DFT results

At the LDA level, Al substituting for Ga (site 1 of 2) in BiGa2Se4 (space group P4/nnc, tetragonal) (1 out of 8) (remark: doubtful: it includes the strain energy of another functional's geometry) shows a substitution energy of -0.72 eV. According to PBEsol, BaSnO2 (space group P21/c) has a volume of 19.4 Å³ per atom. At the PBE level, the BiNa3O4(100) surface (space group I-42m, tetragonal) (d_slab = 13.1 Å) shows a surface energy of 0.68 J/m². At the WC level, the BiPb(110) surface (space group P4/mmm, tetragonal) (d_slab = 12.5 Å) (remark: doubtful: it includes the strain energy of another functional's geometry) shows a surface energy of 0.43 J/m². At the PBEsol level, the (010) surface of TiSi (space group Cmmm) (16.8 Å film) shows a density of states within about 0.2 eV of the Fermi level of 0.664 states/eV per atom. At the LDA level, a thin film exposing the (001) face of PtMo (thickness ≈ 10 Å, indexed as {10-10} in the underlying hexagonal cell, Ir substituted for the outermost Pt) (remark: doubtful) shows a distance from a replaced site to the nearest atom of the rest of the film of 2.595 Å. At the LDA level, the (10-10) surface of CsCdBr3 (space group P63/mmc) (6.6 Å film) shows an ionization potential of 5.93 eV. According to RPBE, a 2D sheet of rhombohedral chromic chloride (number of layers: 2) has a largest spin moment on one atom of 2.730 μB. At the PBEsol level, the (010) surface of VMo2GeSi5 (space group Cm) (4.5 Å film) shows a surface energy of 2.18 J/m². According to PBEsol, VTiGeSi3 (space group C222, orthorhombic) has a volume of 13.5 Å³ per atom. At the HSE06@PBE level, a 2D sheet of GaInTe2 shows an electron affinity of 3.47 eV. According to PET-OMat-S (machine-learned potential), CoPt3Si4 (space group Cmc21, orthorhombic) has a shear modulus (Hill average) of 75.57 GPa, a Young's modulus (Hill average) of 198.6 GPa and a highest zone-centre vibration of the computed cell of 434.6 cm⁻¹. At the LDA level, the KSbS2(001) surface (space group C2/c, monoclinic) (d_slab = 5.8 Å) shows an ionization potential of 4.98 eV. At the PBE+U level, the O3-type sodium cobalt oxide(11-20) surface (d_slab = 8.7 Å) (remark: doubtful: it includes the strain energy of another functional's geometry) shows a surface energy of 1.79 J/m². According to PBE, Ga3InN4 (space group P3m1, trigonal) has a lattice constant a of 3.305 Å and a lattice constant c of 10.83 Å. At the PBE+D3(BJ) level, Sb substituting for Zr in HfZrS4 (space group P-3m1) (1 in 4) shows a lattice constant a of 3.643 Å, a lattice constant c of 11.46 Å, a mean distance from the doped site to its 6 nearest neighbours of 2.587 Å and a change in volume per atom of 1.213 %. According to r2SCAN+D3(BJ), a neutral Hf-site vacancy in TaHfTe4 (space group P-3m1, trigonal) (24-site supercell, all Δμ = 0 relative to the elemental phases) has a formation energy of 4.58 eV. At the rev-vdW-DF2 level, Bi substituting for Te (site 2 of 3) in Mo2SeTe3 (space group P3m1, trigonal) (Bi doping level: 8.33%) shows a lattice constant a of 3.477 Å, a lattice constant c of 13.72 Å, a mean distance from the doped site to its 3 nearest neighbours of 2.888 Å and a change in volume per atom of -0.469 %. At the PBE+D3(BJ) level, PbSnMg4O8 (space group F-43m, cubic) shows a theoretical widest gap near the Fermi level of 1.730 eV and a theoretical gap between filled and empty levels of 1.232 eV. At the MACE-MPA-0 (machine-learned potential) level, ZnNiS4 (space group P21/c, monoclinic) shows a shear modulus (Hill average) of 38.64 GPa, a Young's modulus (Hill average) of 99.45 GPa, a Poisson's ratio (Hill average) of 0.287, a longitudinal speed of sound in a polycrystal of 5.515 km/s, a transverse speed of sound in a polycrystal of 3.014 km/s and an elastic Debye temperature of 393.7 K. At the r2SCANh level, Al2In3P4Sb (space group P1, triclinic) shows a theoretical widest gap near the Fermi level of 1.328 eV and a theoretical gap between filled and empty levels of 1.328 eV. At the SevenNet-l3i5 (machine-learned potential) level, a neutral Zn-site vacancy in ZnCdO2 (space group P-4m2, tetragonal) (32-site supercell, all Δμ = 0 relative to the elemental phases) shows a formation energy of 4.85 eV. At the LDA level, the zirconium(IV) oxide(100) surface (space group P42/nmc, tetragonal) (d_slab = 7.2 Å) shows an electron affinity of 2.82 eV. In the lab, ZrO2 (phase not stated) shows an electron affinity of 2.4 eV. At the PBEsol level, As substituting for S (next to 2 P) in AgTePS (space group Cc, monoclinic) (As doping level: 25%) shows a lattice constant a of 13.10 Å, a lattice constant b of 4.195 Å, a lattice constant c of 12.80 Å, a mean distance from the doped site to its 2 nearest neighbours of 2.367 Å and a change in volume per atom of -3.527 %.